{"formula": "Sn(BF4)I", "sg": "C2/m", "xc": "r2SCAN+rVV10", "mean Bader basin volume (Sn) [Å³]": 26.8, "mean Bader basin volume (B) [Å³]": 1.0, "mean Bader basin volume (I) [Å³]": 44.0, "mean Bader basin volume (F) [Å³]": 15.5}
{"formula": "tetragonal Sc₂RuIn₂", "sg": "I4/mmm", "xc": "r2SCAN", "mean Bader basin volume (Sc) [Å³]": 11.7, "mean Bader basin volume (Ru) [Å³]": 25.5, "mean Bader basin volume (In) [Å³]": 27.2}
{"formula": "La2RuGe2", "sg": "C2/m", "xc": "r2SCAN", "mean Bader basin volume (La) [Å³]": 24.6, "mean Bader basin volume (Ru) [Å³]": 21.5, "mean Bader basin volume (Ge) [Å³]": 24.2}
{"formula": "orthorhombic Ti₂AuC", "sg": "Cmcm", "xc": "r2SCAN", "mean Bader basin volume (Ti) [Å³]": 9.6, "mean Bader basin volume (Au) [Å³]": 22.7, "mean Bader basin volume (C) [Å³]": 13.1}
{"formula": "triclinic Co₃(P₂O₇)₂", "sg": "P1̄", "xc": "r2SCAN+U", "mean Bader basin volume (Co) [Å³]": 9.6, "mean Bader basin volume (P) [Å³]": 2.8, "mean Bader basin volume (O) [Å³]": 15.1}
{"formula": "hexagonal CaRh₆SiP₃", "sg": "P6̄m2", "xc": "r2SCAN", "mean Bader basin volume (Ca) [Å³]": 11.7, "mean Bader basin volume (Rh) [Å³]": 15.3, "mean Bader basin volume (Si) [Å³]": 9.2, "mean Bader basin volume (P) [Å³]": 14.3}
{"formula": "monoclinic BiMn₃(BO₃)₄", "sg": "C2", "xc": "r2SCAN+U", "mean Bader basin volume (Bi) [Å³]": 17.0, "mean Bader basin volume (Mn) [Å³]": 8.0, "mean Bader basin volume (B) [Å³]": 1.5, "mean Bader basin volume (O) [Å³]": 13.2}
{"formula": "MoPt2-type VPt₂", "sg": "Immm", "xc": "r2SCAN", "mean Bader basin volume (V) [Å³]": 9.4, "mean Bader basin volume (Pt) [Å³]": 17.1}
{"formula": "tetragonal YRh₂Ge₂", "sg": "I4/mmm", "xc": "r2SCAN", "mean Bader basin volume (Y) [Å³]": 15.5, "mean Bader basin volume (Rh) [Å³]": 18.8, "mean Bader basin volume (Ge) [Å³]": 17.0}
{"formula": "RhTe2", "sg": "C2/m", "xc": "r2SCAN", "mean Bader basin volume (Rh) [Å³]": 18.1, "mean Bader basin volume (Te) [Å³]": 27.1}
{"formula": "monoclinic ErMoO₄Cl", "sg": "C2/m", "xc": "r2SCAN", "mean Bader basin volume (Er) [Å³]": 12.7, "mean Bader basin volume (Mo) [Å³]": 10.9, "mean Bader basin volume (O) [Å³]": 15.7, "mean Bader basin volume (Cl) [Å³]": 30.1}
{"formula": "Ag7Ga5", "sg": "C2/m", "xc": "r2SCAN", "mean Bader basin volume (Ag) [Å³]": 17.7, "mean Bader basin volume (Ga) [Å³]": 16.0}